{"formula": "NdBrCl₂", "sg": "P2₁/m", "xc": "r²SCAN+rVV10", "cell volume per atom [Å³/atom]": 26.5}
{"formula": "barium magnesium fluoride (BaMgF₄)", "sg": "Cmc2₁", "xc": "r2SCAN meta-GGA", "electron band mass [m₀]": 0.55}
{"formula": "V₃CP", "sg": "Cmcm", "xc": "r2SCAN meta-GGA", "mean Bader atomic volume of vanadium [Å³]": 9.4, "mean Bader atomic volume of carbon [Å³]": 10.7, "mean Bader atomic volume of phosphorus [Å³]": 17.0}
{"formula": "tetragonal magnesium cobalt hydride", "xc": "r2SCAN meta-GGA", "ΔE(VB1–VB2) [eV]": 1.60}
{"formula": "ZnIn₂F₄", "sg": "P2₁/m", "xc": "r²SCAN+rVV10", "mean Bader atomic volume of zinc [Å³]": 10.7, "mean Bader atomic volume of indium [Å³]": 24.5, "mean Bader atomic volume of fluorine [Å³]": 13.8}
{"formula": "Tl₂InNpI₆", "sg": "R3", "xc": "r²SCAN+rVV10", "m*_DOS (electrons) [m₀]": 18, "conduction band effective density of states Nc at 300 K [cm⁻³]": 2e+21, "energy offset of the next same-spin conduction band [eV]": 0.04, "energy offset to the CBM of the other spin channel [eV]": 0.77, "hole effective mass mp* [m₀]": 0.95, "density-of-states mass md* for holes [m₀]": 0.54}
{"formula": "ScNbNi₂Sn₂", "sg": "R3m", "xc": "r2SCAN meta-GGA", "m*_DOS (electrons) [m₀]": 3.0, "conduction band effective density of states Nc at 300 K [cm⁻³]": 1.3e+20, "energy separation to the next conduction band [eV]": 0.67, "hole effective mass mp* [m₀]": 1.3, "density-of-states mass md* for holes [m₀]": 3.6, "effective density of states in the valence band at 300 K [cm⁻³]": 1.7e+20}
{"formula": "sodium hexahydroxogermanate (Na₂Ge(OH)₆)", "sg": "R3̄", "xc": "r²SCAN+rVV10", "formation energy per atom [eV atom⁻¹]": -1.46}
{"formula": "C12H14N2NiO8", "sg": "P-1", "xc": "r²SCAN+rVV10", "electric field gradient Vzz at Ni [×10²¹ V/m²]": 4.48, "(Vxx − Vyy)/Vzz at the Ni site": 0.42, "modulus of the nickel nuclear quadrupole coupling e²Qq/h [MHz]": 17.6, "highest Ni NQR frequency [MHz]": 9.03}
{"formula": "Fe2ZrI8", "sg": "C2/m", "xc": "r²SCAN+U+rVV10 shifted to the HSE06 gap", "refractive index for 589 nm light polarised parallel to the b-axis": 2.29, "index of refraction at 589 nm along a principal axis tilted 16° from a": 2.52, "refractive index (589 nm, 60° from c)": 2.57}
{"formula": "Li₄VI₆F", "sg": "Cm", "xc": "r²SCAN+U+rVV10", "formation energy per atom [eV atom⁻¹]": -1.34}
{"formula": "VF4", "sg": "P21/c", "xc": "GW (G₀W₀@r²SCAN)", "computed energy band gap [eV]": 3.98}